DFT (LDA) gives a film with its surfaces parallel to the (101) planes of CaCoSb2 (about 8 Å thick (on the ordered crystal's own axes), with P for the outermost Sb) a DOS near E_F (about ±0.2 eV) of 0.564 states/eV per atom. mTASK predicts that LuBiO2 (space group R-3m) has a DOS near E_F (about ±0.2 eV) of 0.095 states/eV per atom.